First-principles data

DFT-PBEsol run on RbKLiAs in P21/m finished: cell length a = 6.340 Å, length of lattice vector b = 6.004 Å, unit-cell parameter c = 6.751 Å, calculated density = 2.743 g/cm³, avg. NN distance rNN = 2.957 Å, angle between the a and c axes of the conventional cell = 103.5 °
DFT-r2SCAN run on Hf2Nb2In in I4/mmm, Zn replacing In (Zn_In), site fraction 1/5 finished: cell length a = 3.416 Å, unit-cell parameter c = 17.14 Å, average distance from the dopant site to its 14 nearest neighbors = 3.189 Å, change in cell volume per atom = -1.350 %
DFT-r2SCAN run on Hf5Sn3 in P63/mcm finished: cell length a = 8.403 Å, unit-cell parameter c = 5.712 Å; vs experimental value: a = 8.39 Å (Mn5Si3 type)
DFT-r2SCAN run on BeCdZn2S4 in R3m, N replacing S (N_S) (next to 1 Be and 3 Zn), site fraction 1/16 finished: cell length a = 3.735 Å, unit-cell parameter c = 37.61 Å, average distance from the dopant site to its 4 nearest neighbors = 1.883 Å, change in cell volume per atom = -3.456 %
DFT-r2SCAN run on Ta8Cr in I4/mmm finished: cell length a = 9.801 Å, unit-cell parameter c = 3.250 Å
DFT-r2SCAN run on hexagonal close-packed Ru, Ag substitutional (Ag_Ru), 6.25% Ag doping finished: cell length a = 2.712 Å, unit-cell parameter c = 4.296 Å, average distance from the dopant site to its 12 nearest neighbors = 2.728 Å, change in cell volume per atom = 1.480 %
DFT-r2SCAN run on Nb2C in P-3m1 finished: cell length a = 3.132 Å, unit-cell parameter c = 4.982 Å; vs experimental value: a = 3.122, c = 4.964 Å (Mo2C type)
DFT-r2SCAN run on HfCrAlC in P-6m2, Sn substituting for Al (next to 6 Al and 6 Cr), 1 in 8 finished: cell length a = 3.125 Å, unit-cell parameter c = 13.61 Å, average distance from the dopant site to its 12 nearest neighbors = 2.978 Å, change in cell volume per atom = 1.313 %
DFT-r2SCAN run on Sc5C in R-3m finished: cell length a = 3.310 Å, unit-cell parameter c = 40.93 Å
DFT-r2SCAN run on 21R-SiC in R3m, Cd replacing Si (Cd_Si) (site 3 of 7), 4.76% Cd doping finished: cell length a = 3.101 Å, unit-cell parameter c = 53.34 Å, average distance from the dopant site to its 4 nearest neighbors = 2.182 Å, change in cell volume per atom = 2.409 %
DFT-r2SCAN run on In6N2P3As in P3m1, S replacing N (S_N) (site 2 of 2), site fraction 1/8 finished: cell length a = 4.029 Å, unit-cell parameter c = 19.73 Å, average distance from the dopant site to its 4 nearest neighbors = 2.671 Å, change in cell volume per atom = 2.349 %
DFT-r2SCAN run on Si4CSn3 in P-4m2 finished: cell length a = 3.932 Å, unit-cell parameter c = 11.48 Å, calculated density = 4.496 g/cm³, avg. NN distance rNN = 2.394 Å, Sn–neighbour distance averaged over the 4 closest atoms = 2.542 Å
DFT-r2SCAN run on LaRh6Ge3As in P-6m2, Zn replacing Ge (Zn_Ge), site fraction 1/9 finished: cell length a = 7.151 Å, unit-cell parameter c = 3.906 Å, average distance from the dopant site to its 6 nearest neighbors = 2.587 Å, change in cell volume per atom = -0.071 %
DFT-r2SCAN run on Y2RhAl8 in P4/mmm, Zn replacing Al (Zn_Al) (site 3 of 3), 3.12% Zn doping finished: cell length a = 4.257 Å, unit-cell parameter c = 11.17 Å, average distance from the dopant site to its 11 nearest neighbors = 2.869 Å, change in cell volume per atom = -0.160 %
DFT-r2SCAN run on H-phase Ti2AlN finished: cell length a = 2.977 Å, unit-cell parameter c = 13.62 Å; vs experimental value: a = 2.991, c = 13.619 Å (H phase)
DFT-r2SCAN run on In2GaP3 in P-4m2 finished: cell length a = 4.061 Å, unit-cell parameter c = 17.35 Å
DFT-r2SCAN run on CaMgLa2 in P4/mmm, Sr replacing Ca (Sr_Ca), site fraction 1/8 finished: cell length a = 4.051 Å, unit-cell parameter c = 8.846 Å, average distance from the dopant site to its 14 nearest neighbors = 4.008 Å, change in cell volume per atom = 1.025 %
r²SCAN+D3(BJ) run on Pt5S4Se6 in P3m1, Nb replacing Pt (Nb_Pt) (site 4 of 5), 5% Nb doping finished: cell length a = 3.650 Å, unit-cell parameter c = 26.36 Å, average distance from the dopant site to its 6 nearest neighbors = 2.546 Å, change in cell volume per atom = 1.500 %
DFT-r2SCAN run on tetragonal Cu3AsS4, Bi replacing As (Bi_As), site fraction 1/4 finished: cell length a = 5.300 Å, unit-cell parameter c = 10.63 Å, average distance from the dopant site to its 4 nearest neighbors = 2.574 Å, change in cell volume per atom = 3.039 %
DFT-r2SCAN run on CaPt7Bi2P2 in I4/mmm, Cu substituting for Pt (12-fold site), 1 in 14 finished: cell length a = 3.988 Å, unit-cell parameter c = 29.24 Å, average distance from the dopant site to its 12 nearest neighbors = 2.891 Å, change in cell volume per atom = -0.355 %
DFT-HSE06 run on Cs2PdH4 in P42/mnm finished: cell length a = 6.211 Å, unit-cell parameter c = 9.034 Å
r²SCAN+D3(BJ) run on skippenite (Bi2Se2Te) in R-3m, Li replacing Bi (Li_Bi), site fraction 1/14 finished: cell length a = 4.199 Å, unit-cell parameter c = 29.65 Å, average distance from the dopant site to its 6 nearest neighbors = 3.002 Å, change in cell volume per atom = -2.634 %
DFT-r2SCAN run on TiNbGaAl in Pmmm, Ge replacing Ga (Ge_Ga), site fraction 1/8 finished: cell length a = 3.904 Å, length of lattice vector b = 4.011 Å, unit-cell parameter c = 4.084 Å, average distance from the dopant site to its 12 nearest neighbors = 2.829 Å, change in cell volume per atom = -0.100 %
DFT-r2SCAN run on Ta2MoCrN4 in P-6m2, Sn replacing Cr (Sn_Cr), site fraction 1/4 finished: cell length a = 2.872 Å, unit-cell parameter c = 11.41 Å, average distance from the dopant site to its 6 nearest neighbors = 2.198 Å, change in cell volume per atom = 2.977 %
DFT-r2SCAN run on Ti3Al in P63/mmc, Mg substituting for Al, 1 in 6 finished: cell length a = 5.775 Å, unit-cell parameter c = 4.649 Å, average distance from the dopant site to its 12 nearest neighbors = 2.904 Å, change in cell volume per atom = 1.349 %
DFT-HSE06 run on Sc2S3 in C2/c finished: cell length a = 6.495 Å, length of lattice vector b = 10.95 Å, unit-cell parameter c = 6.348 Å, calculated density = 2.912 g/cm³, avg. NN distance rNN = 2.534 Å, angle between the a and c axes of the conventional cell = 109.9 °; vs experimental value: Sc2S3 (Fddd): density 2.897 g/cm³ (directly measured density)
DFT-r2SCAN run on ScHfRhZn in P4mm, In substituting for Zn, 1 in 8 finished: cell length a = 3.273 Å, unit-cell parameter c = 6.668 Å, average distance from the dopant site to its 8 nearest neighbors = 2.962 Å, change in cell volume per atom = 1.758 %
DFT-PBEsol run on MnRu4Ge3 in I4/mmm, Sb substituting for Ge (14-fold site), 1 in 12 finished: cell length a = 4.245 Å, unit-cell parameter c = 11.98 Å, average distance from the dopant site to its 14 nearest neighbors = 2.802 Å, change in cell volume per atom = 1.613 %
DFT-PBEsol run on Zr2MoB6 in P6/mmm finished: cell length a = 5.368 Å, unit-cell parameter c = 3.445 Å
DFT-r2SCAN run on Sr2Ir3CuGe4 in C222, Si replacing Ge (Si_Ge) (site 1 of 3), site fraction 1/12 finished: cell length a = 6.061 Å, length of lattice vector b = 6.123 Å, unit-cell parameter c = 10.13 Å, average distance from the dopant site to its 4 nearest neighbors = 2.431 Å, change in cell volume per atom = -0.549 %
r²SCAN+D3(BJ) run on HfSn2S3Se3 in R3 finished: cell length a = 6.483 Å, unit-cell parameter c = 18.38 Å
DFT-r2SCAN run on Y3TiGa12 in P4/mmm finished: cell length a = 4.179 Å, unit-cell parameter c = 16.70 Å